First-principles data

1. ZrNb2WN4 in P3m1, (11-20)-oriented surface, 7.4 Å film: r2SCAN work function 3.9 eV
2. BaRhAg2In4 in R-3m, (11-20)-oriented surface, 6.9 Å film: HSE06 work function 3.8 eV
3. Ir2CoZn, (100) film, about 9 Å thick: vdW-DF-C09 work function 5.0 eV
4. Y5PtZn4 in P4/mmm, (110)-oriented surface, 10.0 Å film: LDA work function 2.9 eV
5. Ti4CuGa5 in P4/m, (101)-oriented surface, 13.1 Å film: PBEsol work function 3.9 eV
6. V8Ru in I4/mmm, (101)-oriented surface, 5.6 Å film: HISS work function 3.6 eV
7. Y5InSe4 in I4/m, (100)-oriented surface, 9.2 Å film: r2SCAN+D3(BJ)-ATM work function 3.0 eV
8. BaSc2As2 in I4/mmm, (100)-oriented surface, 8.8 Å film: PBEsol work function 3.4 eV